Simulation summary

DFT-PBEsol predicts that Co2 In4 Sc3 in P6̄, #174 has a density of states within about 0.4 eV of the Fermi level of 0.606 states/eV per atom, a spin polarisation near the Fermi level of -10.81 % and a largest spin moment on one atom of 0.523 μB.
DFT-r2SCAN gives La3Ir7Rh2 in R-3m a lattice constant a of 5.361 Å, a lattice constant c of 26.59 Å, a density of 14.82 g/cm³, a mean distance to the nearest neighbour of 2.751 Å and a shortest distance between two atoms of 2.618 Å.
r2SCAN+D3(BJ) predicts that the (101) surface of Hg2 S4 Si1 in I4̄2m, #121 (thickness t = 15.1 Å) (remark: doubtful: it includes the strain energy of another functional's geometry) has a surface energy of 0.25 J/m².
rev-vdW-DF2 gives the (010) surface of alpha-hafnium diantimonide (thickness t = 11.2 Å) (remark: doubtful: it includes the strain energy of another functional's geometry) a surface energy of 0.96 J/m².
Experimentally, undoped WO3 (monoclinic, P21/c) has a band gap of 2.8 eV. CAM-B3LYP predicts that a hafnium atom occupying a tungsten lattice site (Hf_W) in α-tungstia in P4/ncc, #130 (substitution level 1/8) has a theoretical widest gap near the Fermi level of 2.173 eV and a theoretical gap between filled and empty levels of 0.000 eV.
rev-vdW-DF2 gives the (110) surface of SrHN in I4mm (13.2 Å film) an electron affinity of 1.84 eV.
DFT-HSE06 gives the (112̄0) surface of Hf1 N2 Zn1 in R3̄m, #166 (thickness t = 5.0 Å) an ionization potential of 4.50 eV.
DFT-r2SCAN gives Cd6Zn2Se5Te3 in P3m1 a lattice constant a of 4.363 Å and a lattice constant c of 28.70 Å.
DFT-PBEsol gives a neutral tellurium-on-selenium antisite (Te_Se) in ordered YTe₀.₅Se₀.₅ in R3m, #160 (pure-element reservoirs, 28-atom supercell) a formation energy of 1.27 eV.
DFT-r2SCAN gives a tin atom occupying a titanium lattice site (Sn_Ti) (site 2 of 3) in Ti₂S₃ (dititanium trisulfide) in R3̄, #148 (substitution level 1/12) a lattice constant a of 6.098 Å, a lattice constant c of 17.18 Å, a mean distance from the doped site to its 6 nearest neighbours of 2.628 Å and a change in volume per atom of 4.256 %.
r2SCAN+D3(BJ)-ATM predicts that the (110) surface of Ir1 Pt1 Si1 in F4̄3m, #216 (thickness t = 9.9 Å) has a density of states within about 0.2 eV of the Fermi level of 0.406 states/eV per atom.
r2SCAN+SOC gives the (100) surface of LaPt2Ge in Pnma (11.4 Å film) (remark: doubtful: it includes the strain energy of another functional's geometry) a surface energy of 1.41 J/m².
DFT-r2SCAN gives a neutral tantalum monovacancy (V_Ta) in Co1 Ir1 Ta4 in P4/mcc, #124 (calculated in a cell of 24 atoms) a density of states within about 0.4 eV of the Fermi level of 0.854 states/eV per atom.
DFT-HSE06 predicts that an arsenic atom occupying a sulfur lattice site (As_S) in Cs2 S2 Se1 in Cmc2₁, #36 (substitution level 1/12) has a theoretical widest gap near the Fermi level of 1.537 eV, a theoretical gap between filled and empty levels of 1.537 eV, a net spin moment of the cell of 1 μB and a largest spin moment on one atom of 0.313 μB.
SOGGA gives the (110) surface of L21 TiPd₂Al (thickness t = 15.3 Å) (remark: doubtful: it includes the strain energy of another functional's geometry) a surface energy of 1.78 J/m².
DFT-HSE06 predicts that a neutral Se-on-S antisite (site 1 of 2) in Ge5S2Se2Te in R3m (40-atom cell) has a mean outward shift of the defect site's first shell of neighbours of 0.049 Å and a largest shift of a host atom of 0.071 Å.
DFT-PBEsol predicts that the (001) surface of CoAl (cobalt monoaluminide) in P2₁3, #198 (thickness t = 6.8 Å) has a density of states within about 0.2 eV of the Fermi level of 0.927 states/eV per atom, a spin polarisation near the Fermi level of -60.52 % and a largest spin moment on one atom of 0.969 μB.
DFT-HSE06 predicts that Sc substituting for Zr in ZrGe2N4 in Cc (1 in 4) has a lattice constant a of 6.447 Å, a lattice constant b of 9.939 Å, a lattice constant c of 5.870 Å, a mean distance from the doped site to its 6 nearest neighbours of 2.236 Å and a change in volume per atom of 0.152 %.
MACE-MPA-0 (machine-learned potential) gives the (100) surface of In2 Pd1 in Fddd, #70 (thickness t = 8.2 Å) a surface energy of 0.67 J/m².
HSE12s predicts that a silver atom occupying a cadmium lattice site (Ag_Cd) in CdGeN₂ (cadmium germanium nitride) in I4̄2d, #122 (dopant: Ag, 6.25%) (remark: doubtful) has a theoretical widest gap near the Fermi level of 1.329 eV.
DFT-r2SCAN predicts that the (112̄0) surface of Cu2 Ni1 Rh1 in R3̄m, #166 (thickness t = 3.9 Å) has a density of states within about 0.2 eV of the Fermi level of 0.822 states/eV per atom, a spin polarisation near the Fermi level of -39.28 % and a largest spin moment on one atom of 0.815 μB.
HSEsol predicts that the (110) surface of Ag1 Cu1 Sc1 Y1 in P4mm, #99 (thickness t = 4.8 Å) has a density of states within about 0.2 eV of the Fermi level of 0.767 states/eV per atom.
DFT-PBEsol predicts that the (101̄0) surface of Fe1 Pt2 in P6̄2m, #189 (thickness t = 6.4 Å) has a work function of 5.24 eV.
DFT-r2SCAN predicts that As2 Mg1 Pd7 Te2 in I4/mmm, #139 has a lattice constant a of 3.944 Å and a lattice constant c of 29.36 Å.
DFT-r2SCAN gives Cu1 Ni1 Sn2 in P3̄m1, #164 a lattice constant a of 4.019 Å, a lattice constant c of 5.063 Å, a density of 8.431 g/cm³, a mean distance to the nearest neighbour of 2.568 Å and a shortest distance between two atoms of 2.532 Å.
DFT-r2SCAN gives a neutral rubidium self-interstitial (Rbᵢ) in Rb2 Te5 in C2/m, #12 (calculated in a cell of 28 atoms) a theoretical gap between filled and empty levels of 0.000 eV.
BLYP predicts that a lithium atom occupying a copper lattice site (Li_Cu) in Cu1 Ir7 in Fm3̄m, #225 (substitution level 1/4) (remark: doubtful: it includes the strain energy of another functional's geometry) has a substitution energy of -1.65 eV.
DFT-r2SCAN predicts that the (100) surface of Ca1 Si2 Zn2 in I4/mmm, #139 (thickness t = 6.3 Å) has a surface energy of 0.99 J/m².
DFT-r2SCAN gives a neutral bismuth-on-phosphorus antisite (Bi_P) in Bi3 P1 S3 in P2₁/m, #11 (pure-element reservoirs, 28-atom supercell) a formation energy of 0.76 eV.
SevenNet-0 (machine-learned potential) predicts that Ba2AuP in R3m has a lowest optical phonon at the zone centre (negative if imaginary) of 46.60 cm⁻¹.
DFT-r2SCAN gives F6 Os1 Rb2 in Fm3̄m, #225 (remark: doubtful: the cell's symmetry or starting geometry may have kept it from a lower structure) a theoretical band gap of 0.00 eV.
When undoped NiWO4 (wolframite, P2/c) is measured, the band gap is 2.97 eV. CAM-B3LYP predicts that a gallium atom occupying a nickel lattice site (Ga_Ni) (site 2 of 2) in NiWO₄ (nickel tungsten oxide) in C2/m, #12 (substitution level 1/4) has a theoretical widest gap near the Fermi level of 4.559 eV, a theoretical gap between filled and empty levels of 0.000 eV, a net spin moment of the cell of 5 μB and a largest spin moment on one atom of 1.736 μB.